Simulation summary

crystal; system; functional; remark; apparent activation energy along the proposed path, relative to the reactant in the gas phase [eV]
splitting of adsorbed MoCl4 into adsorbed MoCl3 and one Cl adatom on the Si-terminated (112) face of tetragonal MoSi2 precovered with chlorine at an areal density of 8.1 atoms/nm²; 1.24 nm² surface supercell; rev-vdW-DF2; "this method missed its lab check on clean surfaces' barriers; the layer has a lower arrangement that the search missed; the surface itself rearranges; may include a further rebuilding of the surface; no saddle, and the path may rise further"; 1.27